{"compound": "orthorhombic Sc6GaN7", "space_group": "Immm, No. 71", "method": "PBE", "remark": "doubtful: the gap is so narrow that the bands may be inverted", "m_e* [mₑ]": 0.26}